Calculated properties

α-Bi2O3 [P2_1/c] | DFT-HSE06 | calculated minimum direct band gap 3.51 eV; vs measured: Bi2O3 (β, tetragonal, P-421c): band gap = 2.58 eV
Ca5Al6O14 [Cmc21] | r²SCAN0 | ion-clamped dielectric constant 2.73 | lowest zone-centre optical mode frequency 69 1/cm | max. Gamma-point phonon frequency (incl. LO/TO splitting) 971 1/cm
Ga5As3Se3 [Cm], temperature: 300, grain: 20 | DFT-HSE06 | c-axis lattice thermal conductivity at room temperature from the Boltzmann transport equation with HSE06 10.80 W/(m K)
Mn3WO6 [R-3], temperature: 300, grain: 20, mass of: W, mass: 127.6 | Boltzmann equation in r²SCAN, with W's mass set to 127.6 (remark: without scattering by spins) | b-axis lattice thermal conductivity at room temperature (BTE, r2SCAN) with the atomic mass of one element changed 2.00 W/(m K) | phonon thermal conductivity in the c direction at room temperature from the BTE with r2SCAN force constants and one element assigned a different mass 1.62 W/(m K) | κl,avg (T = 300 K, grain size 20 nm, BTE/r2SCAN, mass of one species altered) 1.39 W/(m K)
Na2Sr3I8 [C2/m] | DFT-r2SCAN | bulk elastic modulus 10 GPa
telluronevskite (Bi3TeSe2) | r²SCAN+rVV10 | V/N 31.6 Å3/atom
Sr2Ga2TaSbO10 [P-1] | DFT-r2SCAN | ΔEf -2.61 eV per atom
Zr5CuPb3 [P6_3/mcm] | the bands' velocities (r²SCAN, with PBEsol's spin-orbit correction) | Drude plasma frequency calculated with r2SCAN 2.61 eV
HgO2 [Pbca] | DFT-HSE06 | calculated band gap 2.21 eV
CuGePS [R3m] | r²SCAN+rVV10 | density 4.47 g/cm³ | E_hull (compound itself excluded from the hull) -13 meV per atom | atomisation energy per atom 4.00 eV per atom
Cu2ZnSiTeSe3 [Cm] | strained cells' stresses (r²SCAN) | longitudinal modulus used as AMSET input 107 GPa
SbTe2 [P-3m1] | G0W0 from r²SCAN | inelastic lifetime τ of 2 eV electrons in the G0W0 approximation 10.3 fs | hot-electron inelastic mean free path at 2 eV calculated with G0W0 11.5 nm | hot-electron inelastic mean free path at 5 eV calculated with G0W0 2.8 nm | inelastic lifetime τ of 2 eV holes in the G0W0 approximation 6.6 fs | inelastic scattering length of holes at 2 eV in the G0W0 approximation 7.9 nm